First-principles data

## gas-phase dissociative ionization e⁻ + Me-amd → CH3NCCH3 + NMe⁺ (rearranged) + 2 e⁻, parent molecule: the neutral radical of the N,N'-dimethylacetamidinato ligand
B2GP-PLYP-D3(BJ)//ωB97X-D3(BJ) results
remark: not checked against measurements
Eth (thermochemical, 0 K): 10.86 eV

## gas-phase dissociative ionization e⁻ + PH(iPr) → PH + iPr⁺ + 2 e⁻
ωB97M-V//ωB97X-D3(BJ) results
remark: not checked against measurements
Eth (thermochemical, 0 K): 9.93 eV

## electron-induced dipolar dissociation of gaseous Rh(NH2)(OAc)2 into Rh(NH2)(OAc)⁺ and OAc⁻
PBE0-D3(BJ)//ωB97X-D3(BJ) results
remark: not checked against measurements
Eth (thermochemical, 0 K): 7.83 eV

## gas-phase dissociative ionization e⁻ + Ti(OEt)3 → Ti(OEt)2 + OEt⁺ (rearranged) + 2 e⁻
PBE0-D3(BJ)//ωB97X-D3(BJ) results
remark: not checked against measurements
Eth (thermochemical, 0 K): 10.84 eV

## dissociative ionization of gaseous CFBrI into CFI + Br⁺ + 2 e⁻ by electron impact
CCSD(T)//ωB97X-D3(BJ) results
remark: not checked against measurements
Eth (thermochemical, 0 K): 13.64 eV

## gas-phase dissociative ionization e⁻ + SnH2(NHMe2) → SnH(NHMe2)⁺ + H + 2 e⁻
CCSD(T)//ωB97X-D3(BJ) results
remark: not checked against measurements
Eth (thermochemical, 0 K): 8.69 eV

## the gas-phase dissociative ionization e⁻ + Y(NH2) → Y + NH2⁺ + 2 e⁻
ωB97M-V//ωB97X-D3(BJ) results
remark: not checked against measurements; an atom's spin-orbit lowering may be too small
Eth (thermochemical, 0 K): 15.35 eV

## gas-phase dissociative electron attachment e⁻ + SeMe(CF3) → Se(CF3)⁻ + CH3
r²SCAN-D4//ωB97X-D3(BJ) results
remark: not checked against measurements
Eth (thermochemical, 0 K): -0.25 eV

## gas-phase electron–SnBr2I collision process yielding the SnBr2⁺ fragment ion, a neutral I atom and 2 free electrons
CCSD(T)//ωB97X-D3(BJ) results
remark: not checked against measurements
Eth (thermochemical, 0 K): 10.31 eV

## electron attachment to an isolated GeH3(NH2) molecule with dissociation into neutral GeH3 and the NH2⁻ anion
ωB97M-V//ωB97X-D3(BJ) results
remark: not checked against measurements
Eth (thermochemical, 0 K): 2.85 eV

## dissociative electron ionisation of an isolated ScCl molecule into Sc⁺, neutral Cl and 2 outgoing electrons
ωB97M-V//ωB97X-D3(BJ) results
remark: not checked against measurements; a ground state's spin is unsure; spin-contaminated
Eth (thermochemical, 0 K): 10.99 eV

## the gas-phase ion-pair formation e⁻ + TaF5(OMe2) → TaF4(OMe2)⁺ + F⁻ + e⁻
PBE0-D3(BJ)//ωB97X-D3(BJ) results
remark: not checked against measurements
Eth (thermochemical, 0 K): 9.16 eV

## the gas-phase dissociative ionization e⁻ + ZnMe(OtBu) → ZnMe + OtBu⁺ (rearranged) + 2 e⁻
r²SCAN-D4//ωB97X-D3(BJ) results
remark: not checked against measurements
Eth (thermochemical, 0 K): 9.61 eV

## the gas-phase dissociative electron attachment e⁻ + SnCl2(CO) → SnCl2⁻ + CO
ωB97M-V//ωB97X-D3(BJ) results
remark: not checked against measurements
Eth (thermochemical, 0 K): -1.42 eV

## dissociative ionization of gaseous TeCl(SH) into Te(SH) + Cl⁺ + 2 e⁻ by electron impact
r²SCAN-D4//ωB97X-D3(BJ) results
remark: not checked against measurements
Eth (thermochemical, 0 K): 15.62 eV

## the gas-phase dissociative ionization e⁻ + InClI2 → InI2⁺ + Cl + 2 e⁻
r²SCAN-D4//ωB97X-D3(BJ) results
remark: not checked against measurements
Eth (thermochemical, 0 K): 11.04 eV